Within transition-state theory on PBEsol with r²SCAN+rVV10's prefactor, a single Zn adatom at a close-packed step of Ag(100) (remark: the same calculation in r2SCAN+rVV10 missed its lab check on barriers) is found to have a step-edge diffusion hop rate per path along the lower side of the step at 25 °C of 3.9e+06 s⁻¹, a step-edge diffusion hop rate per path along the lower side of the step at 100 °C of 6.3e+07 s⁻¹, a step-edge diffusion hop rate per path along the lower side of the step at 250 °C of 1.5e+09 s⁻¹ and a step-edge diffusion hop rate per path along the lower side of the step at 400 °C of 8.4e+09 s⁻¹.

Within transition-state theory on RPBE with PBEsol's prefactor, a single Al adatom at a B-type step on Al(111) with Mn in every other edge site (remark: the same calculation in r2SCAN+rVV10 missed its lab check on barriers; the added element's arrangement is assumed) is found to have a step-edge diffusion hop rate per path along the lower side of the step at 25 °C of 6300 s⁻¹, a step-edge diffusion hop rate per path along the lower side of the step at 100 °C of 370000 s⁻¹, a step-edge diffusion hop rate per path along the lower side of the step at 250 °C of 3.8e+07 s⁻¹ and a step-edge diffusion hop rate per path along the lower side of the step at 400 °C of 5e+08 s⁻¹.

a single cobalt adatom at the B-type step edge, with its triangular microfacet, on palladium (111) was studied in transition-state theory on RPBE with PBEsol's prefactor (remark: the same calculation in r2SCAN+rVV10 missed its lab check on barriers; the adatom is metastable, as it's lower once it enters or rearranges the surface; the slab's magnetism may be an artefact), where its step-edge diffusion hop rate per path along the lower side of the step at 25 °C equals 9.1e+07 s⁻¹, its step-edge diffusion hop rate per path along the lower side of the step at 100 °C equals 6.8e+08 s⁻¹, its step-edge diffusion hop rate per path along the lower side of the step at 250 °C equals 6.7e+09 s⁻¹ and its step-edge diffusion hop rate per path along the lower side of the step at 400 °C equals 2.4e+10 s⁻¹.

a single chromium adatom at the B-type step edge, with its triangular microfacet, on hafnium (0001) was studied in transition-state theory on r²SCAN+rVV10 with PBEsol's prefactor (remark: this method missed its lab check on barriers; the slab's magnetism may be an artefact), where its step-edge diffusion hop rate per path along the lower side of the step at 25 °C equals 1.4e+08 s⁻¹, its step-edge diffusion hop rate per path along the lower side of the step at 100 °C equals 9.9e+08 s⁻¹, its step-edge diffusion hop rate per path along the lower side of the step at 250 °C equals 9.2e+09 s⁻¹ and its step-edge diffusion hop rate per path along the lower side of the step at 400 °C equals 3.2e+10 s⁻¹.

Within transition-state theory on RPBE with PBEsol's prefactor, an isolated Hf adatom at the A-type step (square microfacet) of Pt(111) (remark: the same calculation in r2SCAN+rVV10 missed its lab check on barriers; the adatom is metastable, as it's lower once it enters or rearranges the surface) is found to have a step-edge diffusion hop rate per path along the lower side of the step at 25 °C of 0.93 s⁻¹, a step-edge diffusion hop rate per path along the lower side of the step at 100 °C of 310 s⁻¹, a step-edge diffusion hop rate per path along the lower side of the step at 250 °C of 230000 s⁻¹ and a step-edge diffusion hop rate per path along the lower side of the step at 400 °C of 8.8e+06 s⁻¹.

Within transition-state theory on PBEsol with r²SCAN+rVV10's prefactor, a single bismuth adatom at the B-type step edge, with its triangular microfacet, on iridium (111) (remark: the same calculation in r2SCAN+rVV10 missed its lab check on barriers) is found to have a step-edge diffusion hop rate per path along the lower side of the step at 25 °C of 24 s⁻¹, a step-edge diffusion hop rate per path along the lower side of the step at 100 °C of 3300 s⁻¹, a step-edge diffusion hop rate per path along the lower side of the step at 250 °C of 920000 s⁻¹ and a step-edge diffusion hop rate per path along the lower side of the step at 400 °C of 2.1e+07 s⁻¹.

Within transition-state theory on r²SCAN+rVV10 with PBEsol's prefactor, a single magnesium adatom at the B-type step edge, with its triangular microfacet, on rhodium (111) (remark: this method missed its lab check on barriers; the slab's magnetism may be an artefact) is found to have a step-edge diffusion hop rate per path along the lower side of the step at 25 °C of 2e+08 s⁻¹, a step-edge diffusion hop rate per path along the lower side of the step at 100 °C of 1.3e+09 s⁻¹, a step-edge diffusion hop rate per path along the lower side of the step at 250 °C of 1.2e+10 s⁻¹ and a step-edge diffusion hop rate per path along the lower side of the step at 400 °C of 3.9e+10 s⁻¹.

a lone W adatom at a step of V(110) whose edge runs along a close-packed row was studied in transition-state theory on r²SCAN+rVV10 with PBEsol's prefactor (remark: this method missed its lab check on barriers; the adatom is metastable, as it's lower once it enters or rearranges the surface; the program warned about an electronic state), where its step-edge diffusion hop rate per path along the lower side of the step at 25 °C equals 9.9e+06 s⁻¹, its step-edge diffusion hop rate per path along the lower side of the step at 100 °C equals 1.1e+08 s⁻¹, its step-edge diffusion hop rate per path along the lower side of the step at 250 °C equals 1.8e+09 s⁻¹ and its step-edge diffusion hop rate per path along the lower side of the step at 400 °C equals 8.2e+09 s⁻¹.

Within transition-state theory on PBEsol, a single Ru adatom at an A step (with a square microfacet), with Co in every third site of its edge, of Ru(0001) (remark: the same calculation in r2SCAN+rVV10 missed its lab check on barriers; a lower route may have been missed; functionals disagree on its spin; the added element's arrangement is assumed) is found to have a step-edge diffusion hop rate per path along the lower side of the step at 25 °C of 1.5e-12 s⁻¹, a step-edge diffusion hop rate per path along the lower side of the step at 100 °C of 1.4e-07 s⁻¹, a step-edge diffusion hop rate per path along the lower side of the step at 250 °C of 0.061 s⁻¹ and a step-edge diffusion hop rate per path along the lower side of the step at 400 °C of 83 s⁻¹.